Simulation summary

compound  space group  system  theory  remark  O 1s core-level shift relative to the same site in the perfect crystal [eV]  ΔEB(O 1s) relative to the perfect-crystal O site average [eV]
hexagonal lanthanum oxide  P-3m1, trigonal  Sb dopant on a La site, charge -2, on the O site with 4 La at 2.37 to 2.45 Å, atom: O with 5 La at 2.37 to 2.88 Å and 2 O at 2.89 to 3.00 Å, 3.0 Å from the defect  HSE06 ΔSCF on r²SCAN geometries  such values missed their lab check  -0.45  -0.71